At the PBE0-D3(BJ) level, the gas-phase reaction SbF3 → SbF2 + F shows an initial-state Sb-F bond length for the ligand that is lost of 1.886 Å, a Wiberg-Mayer bond order to the leaving group (total) of 0.66, a relaxed force constant of the cleaved bond, before cleavage of 405 N/m, a sum of Bader atomic charges over the leaving ligand in the reactant of -0.71 e and a De to unrelaxed fragments of 479 kJ mol⁻¹.